Calculated properties

- amorphous In-Zn oxide (In:Zn = 2:1), In atom (bonded to 6 O at 2.08 to 2.43 Å), defect-free, quenched sample 4: r2SCAN (remark: such values missed their lab check, which had only other elements; a learned potential made the glass) ¹¹⁵In NMR quadrupolar coupling parameter C_Q -273 MHz, electric-field-gradient (EFG) asymmetry η 0.83
- amorphous In-Ga-Zn-O (In:Ga:Zn = 4:1:1), In atom (bonded to 6 O; 2.58 Å from the defect) at interstitial H (charge -1; as a hydroxyl; nearest metals Zn at 2.3 Å, In at 2.6 Å, In at 2.6 Å, Zn at 2.9 Å and In at 3.0 Å): HSE06 on r²SCAN geometries (remark: such values missed their lab check, which had only other elements; a learned potential made the glass; it may ionize in a larger cell; metals trap two of the electrons, and in HSE06 such forms are almost never as stable as charge +1) ¹¹⁵In NMR quadrupolar coupling parameter C_Q -164 MHz
- amorphous ternary oxide containing indium and zinc in a mole ratio of 5 to 1, In atom (bonded to 5 O; 3.47 Å from the defect) at an O vacancy (charge 0; the missing O was bonded to 3 In and 1 Zn; nearest metals In at 2.0 Å, In at 2.2 Å, In at 2.5 Å, Zn at 3.3 Å and In at 3.5 Å): r2SCAN (remark: such values missed their lab check, which had only other elements; a learned potential made the glass; it may ionize in a larger cell) ¹¹⁵In NMR quadrupolar coupling parameter C_Q 281 MHz, electric-field-gradient (EFG) asymmetry η 0.79
- amorphous In2O3, In atom (bonded to 5 O at 2.12 to 2.20 Å), defect-free, quenched sample 7: r2SCAN (remark: such values missed their lab check, which had only other elements; a learned potential made the glass) ¹¹⁵In NMR quadrupolar coupling parameter C_Q 293 MHz, electric-field-gradient (EFG) asymmetry η 0.24
- amorphous In-Ga-Zn oxide (In:Ga:Zn = 3:2:1), In atom (with a share of the trapped electrons; neighbours O at 2.15, 2.17, 2.29 and 2.44 Å; nearest metal Zn at 2.75 Å; 3.81 Å from the defect) at interstitial H (charge -1; as a hydroxyl; nearest metals Zn at 2.4 Å, Ga at 2.4 Å, Ga at 2.5 Å, Ga at 2.7 Å and In at 2.9 Å): LAK on r²SCAN geometries (remark: such values missed their lab check, which had only other elements; a learned potential made the glass; metals trap two of the electrons, and in HSE06 such forms are almost never as stable as charge +1; includes a lasting rearrangement of the glass) ¹¹⁵In NMR quadrupolar coupling parameter C_Q -250 MHz, electric-field-gradient (EFG) asymmetry η 0.13
- amorphous In-Ga-Zn-O (In:Ga:Zn = 5:1:3), In atom (bonded to 6 O; 2.68 Å from the defect) at interstitial H (charge +1; as a hydroxyl; nearest metals Zn at 2.6 Å, In at 2.6 Å, In at 2.7 Å, In at 2.7 Å and In at 2.8 Å): LAK on r²SCAN geometries (remark: such values missed their lab check, which had only other elements; a learned potential made the glass) ¹¹⁵In NMR quadrupolar coupling parameter C_Q 116 MHz
- amorphous ternary oxide containing indium and gallium in a mole ratio of 2 to 1, In atom (bonded to 6 O; 3.80 Å from the defect) at an O vacancy holding one H (charge +1; as H on metal; the missing O was bonded to 2 In and 2 Ga; nearest metals In at 1.9 Å, Ga at 2.0 Å, In at 2.1 Å, Ga at 2.9 Å and Ga at 3.6 Å): HSE06 on r²SCAN geometries (remark: such values missed their lab check, which had only other elements; a learned potential made the glass; includes a lasting rearrangement of the glass) ¹¹⁵In NMR quadrupolar coupling parameter C_Q 224 MHz
- amorphous ternary oxide containing indium and zinc in a mole ratio of 1 to 3, In atom (with a share of the trapped electrons; neighbours O at 2.12, 2.17, 2.27 and 2.31 Å; nearest metal Zn at 2.85 Å; 1.68 Å from the defect) at an O vacancy (charge 0; the missing O was bonded to 1 In and 3 Zn; nearest metals In at 1.7 Å, Zn at 1.8 Å, Zn at 2.1 Å, Zn at 2.5 Å and In at 3.3 Å): HSE06 on r²SCAN geometries (remark: such values missed their lab check, which had only other elements; a learned potential made the glass; it may ionize in a larger cell; the sign means little, as η is near 1) ¹¹⁵In NMR quadrupolar coupling parameter C_Q -247 MHz, electric-field-gradient (EFG) asymmetry η 0.90